Simulation summary

Ru dissolved in Zr (space group P6_3/mmc, No. 194) was studied in optB86b-vdW on r2SCAN geometries (remark: the same calculation in r2SCAN missed its lab check on differences between solutes), where its equilibrium activation energy of diffusion by vacancies, from its most stable site equals 2.79 eV.
Within PBE0-D3(BJ)//ωB97X-D3(BJ), the gas-phase ion-pair formation e⁻ + GeCl4(NHMe2) → GeCl4⁻ + HNMe2⁺ + e⁻ (remark: not checked against measurements) is found to have a thermochemical threshold energy at 0 K of 6.41 eV.
a vacuum-separated HfO2 (100) slab containing 16 cation planes and constructed from the tetragonal structure (space group P42/nmc) (indexed on a 3.6 × 3.6 × 5.2 Å cell, bare) was studied in r2SCAN+rVV10 (remark: not checked against measurements; the k-mesh can miss a band edge), where its electron affinity (from the bulk band edge, mean of both faces) equals 1.03 eV.
ZrO2 in the tetragonal P42/nmc phase with 3.12% strontium and 3.12% tungsten substitution on the cation sublattice (stress-free, one quasi-random Zr30SrWO64 cell) was studied in r²SCAN (remark: not checked against measurements), where its mean optical permittivity equals 5.03.
The reaction MoCl5 → MoCl4* + Cl* (with one of the surface's O pulled off it and onto the Mo) on non-crystalline TiO2 with 4.1 surface OH groups per square nanometer (1.46 nm² cell) was studied in r2SCAN+rVV10 (remark: one patch of a glass that a learned potential made; other bonds change too), where its Bader charge of the reacting Ti atom at the transition state equals 2.29 e, its Bader charge of the reacting O atom at the transition state equals -0.94 e, its Bader charge of the reacting Mo atom at the transition state equals 2.21 e and its Bader charge of the reacting Cl atom at the transition state equals -0.63 e.
An O atom (neighbours Ga at 1.86 Å (which has 4 O), Zn at 1.95 Å (4 O), In at 2.09 Å (3 O); 3.37 Å from the defect) at an O vacancy holding one H (charge 0; as H on metal; the missing O was bonded to 2 In and 1 Ga; nearest metals Ga at 1.6 Å, In at 2.3 Å, In at 3.2 Å, Ga at 3.3 Å and In at 3.6 Å) in InGaZnO4 in a low-density amorphous state at 4.75 g/cm³ was studied in r²SCAN (remark: not checked against measurements; a learned potential made the glass; this form is never the stable one in HSE06), where its isotropic ¹⁷O hyperfine coupling equals -106 MHz, its principal ¹⁷O hyperfine value (smallest in size) equals -93.0 MHz, its principal ¹⁷O hyperfine value (middle in size) equals -94.0 MHz and its principal ¹⁷O hyperfine value (largest in size) equals -131 MHz.
An ordered monolayer of the amine C8H19N (R-NH2 → RNH2*, R = octyl) on bare monoclinic ZrO2(-111) (2.25 molecules per nm², 1 per cell) was studied in rev-vdW-DF2, where its number of gauche bonds in the tails equals 0 per cell, its mean number of bonds to the surface equals 1 per molecule and its bond length from the molecule's N to the surface's Zr equals 2.41 Å.
Interstitial Cl in CuAu-ordered GaAlAs2 (space group P-4m2) (an ordered alloy, with the pure elements as reservoirs) was studied in HSE (remark: a lower state may be missing; not checked against measurements), where its formation energy with Fermi level in mid gap equals 1.83 eV, its most stable charge with Fermi level in mid gap equals 1 e, its formation energy with Fermi level at valence band top (charge +1) equals 0.91 eV and its formation energy with Fermi level at valence band top (charge -1) equals 2.83 eV.
Within optB88-vdW//r2SCAN+rVV10, the reaction Ru(EtCp)2 → C14H17Ru* + H* (by C-H scission; Ru(EtCp)2 = bis(ethylcyclopentadienyl)ruthenium) at a full inhibitor layer of pivalic acid (bound by tBuCOOH → C5H9O2* + ½ H2; 3.8 per nm²) on clean Ru(0001) surface (1.57 nm² cell) (remark: not checked against measurements; the inhibitors move aside, over an unknown barrier) is found to have a reaction energy (from the separated reactants to the adsorbed products) of 0.11 eV.
the Ge–O bond-breaking reaction of the GeO2 model cluster Ge(OH)3-OGe(OH)3 with HO2⁻ (O–O bond retained) in water (3 further explicit waters, etchant at 1 mol/L, associative path) was studied in r2SCAN-D4/SMD//B3LYP-D4 (remark: this method missed its lab check), where its Gibbs energy of the reactant complex relative to the separated reactants (25 °C) equals -29.5 kJ/mol, its Gibbs energy of the first transition state relative to the separated reactants (Ge-O forms and H transfer, 25 °C) equals -16.9 kJ/mol, its Gibbs energy of the intermediate relative to the separated reactants (adduct, 25 °C) equals -39.0 kJ/mol, its Gibbs energy of the second transition state relative to the separated reactants (Ge-O breaks, 25 °C) equals -1.1 kJ/mol and its Gibbs energy of the product complex relative to the separated reactants (25 °C) equals -36.3 kJ/mol.
Within transition-state theory on r2SCAN+rVV10, the reaction O-H* + MoCl5 → O-MoCl4* + HCl at a full inhibitor layer of hexanethiol (bound by HexSH + OH* → C6H13S* + H2O; 4.5 per nm²) on non-crystalline Al2O3 with 7.2 surface OH groups per square nanometer (1.11 nm² cell, gas at 10 Pa) (remark: not checked against measurements; from a constrained structure, not a true saddle; one patch of a glass that a learned potential made; the slab has a lower form; with estimated vibrations) is found to have a log10 of the net rate per site in s⁻¹, ignoring competing reactions (250 °C) of -18.3, a log10 of the net rate per site in s⁻¹, ignoring competing reactions (400 °C) of -14.8 and a log10 of the net rate per site in s⁻¹, ignoring competing reactions (550 °C) of -12.5.
Within DFT-LDA, LaLuO3 with the perovskite structure ((001) film at +2% biaxial strain, space group P21/m, pseudocubic axes a ≤ b, single domain at 0 K and fixed strain) (remark: not checked against measurements) is found to have a mean static permittivity of 32.3, a static permittivity normal to the film of 24.9, a static permittivity along a of 33.1, a static permittivity along b of 39.0 and a static permittivity along c of 24.9.
hexagonal GaN (layered, basal planes fixed flat) with 6.25% Mg cation-site occupancy and a compensating N-site vacancy fraction of 2.08% (stress-free, one quasi-random Ga45Mg3N47 cell) was studied in GGA-PBEsol (remark: not checked against measurements), where its energy relative to the wurtzite phase equals 400.8 meV per formula unit.
the gas-phase reaction Nb(NMe2)5 + H2O → Nb(NMe2)4(OH) + HNMe2 was studied in ωB97M-V//PBE0-D3(BJ) (remark: not checked against measurements; the reactants first form a complex; the barrier from the reactants' complex may be much higher), where its activation enthalpy at 298 K (one step, from separated reactants) equals -7.9 kJ/mol, its Gibbs energy of activation at 298 K and 1 bar (one step, from separated reactants) equals 41 kJ/mol, its Gibbs energy of activation at 500 K and 1 bar (one step, from separated reactants) equals 74 kJ/mol and its Gibbs energy of activation at 700 K and 1 bar (one step, from separated reactants) equals 108 kJ/mol.
Within B3LYP-D4/C-PCM, SiH(OH)-Si bond cleavage on model Si(100) (edge of a Si10 cage, H caps, etchant: F⁻, solvent: water) (3 further explicit waters, etchant at 1 mol/L, associative path) (remark: this method missed its lab check) is found to have a Gibbs energy rise at 25 °C (between the two points that set ωB97M-V's barrier) of 63.1 kJ/mol.
Vanadium (V, which isn't a vacancy) on In's site in bixbyite In2O3 (space group Ia-3) (on the In site with 6 O neighbours at a mean 2.19 Å, net spin 1 μB at charge +1 and 2 μB at charge 0) was studied in HISS + one-dimensional multiphonon theory with HSE06 coupling (remark: the carrier changes its orbital on the way; the host also self-traps holes; from an extrapolated curve; other routes probably dominate; such values missed their lab check badly, and real capture can be far faster), where its direct multiphonon capture cross-section at 300 K (hole capture at charge 0) equals 5e-20 cm².
Within r2SCAN+rVV10, the band of the Si-O stretch of OH bonded to Si (mixed with the motion of the slab's own bonds; the higher in wavenumber of 2 such; 5 modes per cell) on α-quartz SiO2(10-10) with 7.6 vicinal silanols per nm² (1.3 nm² cell) (remark: such values missed their lab check in r2SCAN+rVV10) is found to have a harmonic wavenumber of the band's lowest mode of 957 cm-1 and a harmonic wavenumber of the band's highest mode of 990 cm-1.
Within r²SCAN, Cd on Ga's site next to a vacancy of N in wurtzite GaN (space group P63mc) (net spin 1 μB at charge +1 and 0 μB at charge 0) (remark: one charge is never the lowest (negative U); from an extrapolated curve; such values missed their lab check) is found to have a relaxation energy (charge +1, from the geometry of charge 0) of 0.51 eV and a Huang Rhys factor (charge +1, from the geometry of charge 0) of 21.
Rh on Si's site at the 90° Shockley partial in Si (space group Fd-3m) (Burgers vector 1/6⟨112⟩, line along ⟨110⟩, glide plane (111), core structure: glide set, with the double-period reconstruction, one defect per 15.4 Å of line) was studied in r²SCAN, where its distance from Rh to its nearest atom (at the core, charge -1) equals 2.27 Å, its Löwdin charge of Rh (at the core, charge -1) equals 0.18 e, its distance of its best site from the core's centre (charge -1) equals 0.9 Å and its excess Voronoi volume of its best site in the clean core (charge -1) equals 0.8 %.
Within ωB97M-V/SMD//B3LYP-D4 with 12 explicit outer waters and a learned potential's vibrations, the aqueous conversion of [Cr(OH)(H2O)4]⁺ (square pyramidal, quintet) to [Cr(OH)(H2O)5]⁺ (octahedral, quintet) (balanced by liquid water) (remark: not checked against measurements; unsure by about 10 kJ/mol) is found to have a standard Gibbs energy change at 25 °C of 3.0 kJ/mol.
The step running along the [1-10] direction on the (110) facet of WSi2 (C11b structure, unreconstructed, one layer high, from the vicinal (2 2 -1) surface with terraces 15.6 Å wide, second lowest-energy edge termination in PBEsol at midway chemical potentials, whose least coordinated atom is Si with 5 neighbours, stoichiometric) was studied in LDA on rescaled PBEsol geometries (remark: such dipoles came out smaller than the few measured ones), where its step dipole moment per period (positive if it lowers the work function) equals -0.209 D.
Within ωB97M-V//ωB97X-D3(BJ), the dissociative (e,2e) reaction of gas-phase BFI2 leading to neutral BI2 and the F⁺ ion (remark: not checked against measurements) is found to have a thermochemical threshold energy at 0 K of 24.44 eV.
Within PBE0-D3(BJ), the gas-phase reaction ZrCl3(hmds) → ZrCl3 + hmds (hmds: bis(trimethylsilyl)amido) is found to have a Zr-N distance to the leaving ligand in the reactant of 1.989 Å, a total Wiberg-Mayer bond order to the leaving ligand of 1.11, a relaxed force constant of the bond that breaks of 309 N/m, a Bader charge on the leaving ligand in the reactant of -0.48 e and an electronic dissociation energy to unrelaxed fragments of 499 kJ/mol.
A Si atom (bonded to O and 3 C) of intact adsorbed SiMe3(OMe) on clean Mo(110) surface (coverage 0.89 per nm²) was studied in r2SCAN on r2SCAN+rVV10 geometries, where its Bader charge of Si (ground state) equals 2.88 e.